Calculated properties

PBEsol ΔSCF on r2SCAN+rVV10 geometries predicts that a surface Co atom (bonded to 9 Co, and to Ga of the adsorbate; level with the adsorbate-free surface's top heavy atom; one of 3 alike) beside reacted GaCl3 (split into ClGa (on Co) and 2 × Cl (on Co)) on clean Co(0001) surface (adsorbed at a surface density of 1.19 × 10¹⁴ per cm²) (remark: its lab check passed, but had no case like this; other products may be lower; about the mean of a spin-split line) has a Co 2p3/2 core-level shift with respect to the substrate line of -0.17 eV. r2SCAN meta-GGA predicts that a zb-Zn0.67Mg0.33O supercell with Li substituted at 8.33% of the cation positions and 4.17% of the O positions emptied to compensate (fully relaxed, single Zn28Mg16Li4O46 SQS) (remark: not checked against measurements) has a lattice parameter a of 4.562 Å. a mean-field microkinetic model on r2SCAN+rVV10//rev-vdW-DF2 (worse than guessing on published processes) predicts that thermal ALD of Mo3Si on Si-terminated Mo3Si(110) from MoH2Cp2, then Si2Cl6, then H2 (doses: 10 Pa for 2 s then 100 Pa for 10 s then 100 Pa for 10 s, with 5 s purges) (remark: this model missed its lab check; growth from the precursor alone may be false; the model has no sink for the precursor's carbon, so any that stays limits growth; some by-products' volatility is assumed; no growth of Mo3Si; that may be false, as this functional puts deposition too far uphill) has a net Mo GPC at 100 °C of 0.00 atoms/nm² and a net Si GPC at 100 °C of 0.00 atoms/nm². GGA-PBEsol gives polar orthorhombic (Pca21) HfO2 with N on 3.12% of the anion sites and H on 3.12% of the anion sites (stress-free, Hf32O60N2H2 cell, single domain, axis 1 the long one and 3 along the polarization as counted from fluorite) (remark: not checked against measurements) a stress-form piezoelectric constant (e33) of -1.04 C m⁻², a stress-form piezoelectric constant (e31) of -1.38 C m⁻², a stress-form piezoelectric constant (e32) of -1.29 C m⁻², a stress-form piezoelectric constant (e15) of -0.22 C m⁻² and a stress-form piezoelectric constant (e24) of 0.60 C m⁻². ωB97X-D3(BJ) predicts that the transition state of the gas-phase ligand exchange Ti(N(CH3)2)3Cp + AlCl3 → Ti(N(CH3)2)3Cl + AlCpCl2 (along the singlet reaction coordinate) has a magnitude of the imaginary vibrational frequency of 63 cm⁻¹ and a total Hirshfeld charge of the reactant 1 fragment of 0.30 e. r2SCAN meta-GGA predicts that MgZnO2 (Pmc21) with H on 6.25% of the O sites (2.6×10²¹ cm⁻³) (ordered alloy, periodic array of neutral dopants, site beside 2 Mg and 2 Zn, at the undoped r2SCAN lattice, site symmetry m, no spin-orbit coupling) (remark: the same calculation in HSE06 missed its lab check; another form is close in energy, and other methods may prefer it) has a calculated doped-minus-undoped band gap difference using the host-like band edges of 0.523 eV. ωB97M-V//ωB97X-D3(BJ) gives gaseous Pt(OH)(Me-amd)⁺ (cation of: (N,N'-dimethylacetamidinato)(hydroxo)platinum) a spin multiplicity of the ground state of 2. ωB97M(2) with measured sublimation enthalpies and rev-vdW-DF2's formation energy of the solid gives the reaction NiCp(NO)(g) + 5/2 SiH2I2(g) → NiSi(s) + cyclo[CH(SiI3)CHCHCHCH](g) + 1/2 SiI2(g) + 1/2 I2(g) + NH3(g) + H2O(g) (remark: the same calculation in ωB97M-V missed its lab check) a heat of reaction at 298 K (ΔH) of -2.69 eV. r2SCAN+rVV10 gives La-doped polar orthorhombic ZrO2 (Pca2₁) with La on 6.25% of cation sites and charge-compensating vacancies on 1.56% of O sites (coherent with the (001) plane of the polar phase at +2% biaxial strain, in its own most stable orientation, one SQS supercell (Zr30La2O63)) an ECN of La of 6.5, a mean bond length around La of 2.407 Å, an ECN of Zr of 6.4, a mean bond length around Zr of 2.149 Å, an ECN of O of 3.2 and a mean bond length around O of 2.155 Å. r2SCAN+rVV10 on rev-vdW-DF2 geometries gives an ordered monolayer of C6H6O (R-OH → RO* + H*, R = phenyl, H* on a surface anion) on uncovered (110) surface of GeO2 with the rutile structure (surface density 3.74 molecules per nm², 2 in each cell) (remark: not checked against measurements; sensitive to the slab's thickness) a reaction energy per molecule relative to the uncoated surface and gas-phase molecules (negative = favorable) of -1.70 eV. HSE06 hybrid DFT gives the Fe-Ge pair (Fe_Ga–Ge_Ga) in β-gallium oxide [C2/m] (charge 0, spin 2, on the Ga site with 4 O at a mean 1.84 Å and the Ga site with 6 O at a mean 2.00 Å, about C1 symmetry, nucleus: Ga with 4 O at 1.81 to 1.86 Å, 3.36 Å from the atom with the most spin) (remark: the isotropic part lacks core polarization) a ⁶⁹Ga principal hyperfine coupling constant (smallest in magnitude) of 8.57 MHz, a gallium-69 hyperfine parameter along the principal axis of second-strongest coupling of 9.14 MHz and a largest-magnitude principal value of the ⁶⁹Ga hyperfine tensor of 10.8 MHz. TASK on r2SCAN+rVV10 geometries predicts that Sb-doped 2H-WS2 (P63/mmc) with 2.08% of S sites substituted (7.7×10²⁰ cm⁻³) (bulk layered host at its undoped r2SCAN+rVV10 lattice constants, regularly spaced neutral dopants, without spin-orbit effects) (remark: not checked against measurements) has a free-hole density normalized to the dopant density (p/N_dop) of 1. r2SCAN+rVV10 gives the band of the O-H stretch of weakly hydrogen-bonded OH bonded to Si (one mode per cell) on amorphous Si2N2O with 1.7 NH2/nm², 3.4 OH/nm² and 3.4 NH/nm² (lateral cell size 1.2 nm²) (remark: one small patch, and a learned potential made the glass) an average bond length for the stretching mode of 0.965 Å, a Cartesian interatomic force constant along the bond of 48.2 eV/Å² and a d(H···N) of 2.58 Å. r2SCAN meta-GGA predicts that C-site Si at the C-core Frank partial dislocation of vacancy character in silicon carbide (SiC) [P63mc] (4H polytype, b = 1/4[0001], u = ⟨11-20⟩, stacking-fault plane (0001), lowest-energy core model found, linear defect density 1 per 12.3 Å) (remark: not checked against measurements) has a charge transition level ε(+1/0) at the dislocation core, relative to the bulk VBM of 0.88 eV and a bulk defect level (+1/0) above E_v of 0.07 eV. B3LYP-D4/C-PCM gives TS1 for Ga–N cleavage by HBr in the GaN cluster model GaCl2(H2O)-NH2 in aqueous solution (3 further explicit waters, etchant at 1 mol/L, its parts already together, a path on which the metal first binds the new group; at this point: Ga-Br forms) a magnitude of the imaginary vibrational frequency of 60 cm⁻¹. G0W0@ωB97X-D3(BJ)//ωB97X-D3(BJ) gives gaseous Cu(NMe2) (name: (dimethylamido)copper) (remark: not checked against measurements) a binding energy of the occupied level numbered 7 from the HOMO, degenerate sets counted once of 13.1 eV, a binding energy of the occupied level numbered 8 from the HOMO, degenerate sets counted once of 14.3 eV, a binding energy of the occupied level numbered 9 from the HOMO, degenerate sets counted once of 14.7 eV, a binding energy of the occupied level numbered 10 from the HOMO, degenerate sets counted once of 15.1 eV, a binding energy of the occupied level numbered 11 from the HOMO, degenerate sets counted once of 19.2 eV and a binding energy of the occupied level numbered 12 from the HOMO, degenerate sets counted once of 22.1 eV. HISS predicts that N on O's site with added H near the interface of amorphous Al2O3 on amorphous In3GaZn2O8 (6.9 Å into the amorphous In3GaZn2O8 from interface 1) (remark: one site in one model; not checked against measurements) has a binding energy E_b referenced to an isolated H atom, positive for a bound state, with the defect charge unchanged at 0 of 5.05 eV and a H binding energy with E_F at the conduction band edge of a-In3GaZn2O8 (free-atom reference, positive = bound) of 3.47 eV. r2SCAN ΔSCF on r2SCAN+rVV10 geometries gives a Hf atom (bonded to 4 N, and to O and N of the surface) of intact adsorbed Hf(NMe2)4 on aminated monoclinic HfO2(001), with 3.8 bridging NH2 and 3.8 bridging OH per nm² (coverage 0.95 per nm²) (remark: its lab check passed, but had no case like this; the surface is metastable, as it has a lower form; its calibration, in a metal, may not carry over; at best metastable, as a reacted form is lower; less sure for a transition metal in a compound) a Hf 4f7/2 core ionization energy (relative to the vacuum level of the surface with no adsorbate, calibrated using one experimental peak) of 19.90 eV. RPBE//r2SCAN+rVV10 gives the reaction Ga* + 3 F* + 2 CH3SH(g) → Ga vacancy + GaF(SCH3)2(g) + 2 HF(g) at a top Ga atom (originally bonded to 5 F) on GaF3(01-12) at its fivefold site (2.01 nm² cell) (remark: r2SCAN+rVV10 missed its lab check on which materials etch) a net reaction energy per atom removed of 1.94 eV. harmonic transition-state theory on RPBE//rev-vdW-DF2 gives the reaction Pt(CH3)2(cod)* → Pt(CH2)(CH3)(cod)* + H* on Pt(111) (cod: 1,5-cyclooctadiene) (remark: an adsorbate's ring lies on the surface, and has nearly left its metal; it probably has a faster way to split) a log10(k_rev/s⁻¹) at 300 °C, per site at unit coverages of 6.8. DD-r2SCAN predicts that the Si-H pair (Si_Ga–H_i) in gallium arsenide (GaAs) (minimum-energy configuration at every charge state) (remark: the pair may not be bound) has a charge-state transition level (2+/0) referenced to the VBM of 0.21 eV, a d(E_T − E_V)/dp, +2/0 level of -41 meV/GPa and a ∂(E_CBM − ε(+2/0))/∂P of 154 meV/GPa. r2SCAN-D4/SMD//B3LYP-D4 gives In(OH)2(H2O)–AsH2 + H3O⁺(aq) (In–As acid hydrolysis, InAs cluster model) (no further explicit solvent waters, etchant at 1 M, hydrolysis pathway) (remark: this method missed its lab check; includes the metal's uptake of water; the metal may hold too few waters; with so few waters the separated reactants lie too high, so the etchant seems too reactive) a G_rel of the reactant complex (RC) at 25 °C, with the infinitely separated reactants set to zero of -99.6 kJ mol⁻¹, a free energy of the first TS referenced to the isolated reactants, 2 H transferred, T = 25 °C of 9.3 kJ mol⁻¹, a free energy of the intermediate with respect to the isolated reactants at 25 °C (bond unbroken, no new group on the metal center except water) of -46.2 kJ mol⁻¹, a Gibbs free energy of TS2 (In–As bond cleavage) relative to the separated reactants at 25 °C of -5.2 kJ mol⁻¹ and a Gibbs free energy of the product complex relative to the separated reactants at 25 °C of -9.9 kJ mol⁻¹. DD-RSH-CAM gives Pb incorporated on the Cd sublattice in cadmium telluride (CdTe) a d_min(Pb–Te), q = +2 of 2.87 Å, an off-center displacement of Pb (charge state +2) of 0.05 Å, a d_min(Pb–Te), q = +1 of 2.97 Å and an off-center displacement of Pb (charge state +1) of 0.01 Å. HSE06 on r2SCAN+rVV10 geometries gives P21/c Hf0.5Zr0.5O2 with 3.12% of the cations replaced by Mg, charge-balanced by O vacancies at 1.56% site concentration (coherent with the (001) plane of the polar phase at +3% biaxial strain, in its own most stable orientation, one SQS supercell (Zr16Hf15MgO63)) (remark: not checked against measurements) a relative energy with respect to the ferroelectric Pca2_1 film of -123.2 meV per formula unit.